zinc-blende GaAs; r²SCAN; ρ: 5.28 g/cm3; energy above the lowest-energy combination of other phases: -454 meV atom⁻¹; cohesive energy: 3.31 eV/atom; vs experimental value: density = 5.31 g/cm³ (zincblende, 300 K), cohesive energy = 3.26 eV per atom (bulk 3D crystal)
L12 NbRu₃; r²SCAN; root-mean-square Fermi speed ⟨v_F²⟩^(1/2): 5.77 10⁵ m/s; a-axis plasma frequency: 7.86 eV; unscreened plasma frequency along b: 7.86 eV; intraband plasma frequency for c-axis polarisation: 7.86 eV